DFT results

1. ScZrCu2As3 in P2_1/m, No. 11: r²SCAN ρ_calc 6.40 g/cm^3, ΔE vs. competing phases 1 meV atom⁻¹, atomization energy per atom 4.60 eV per atom, D(E_F) 0.14 per eV per atom
2. Cu17AlP9 in Pmm2, No. 25: r²SCAN volume 13.6 Å³/atom